Computed values

| Compound | Symmetry | Functional | Atomic volume [A^3/atom] |
|---|---|---|---|
| Be2ZnHgSe4 | I-4 | WC | 20.8 |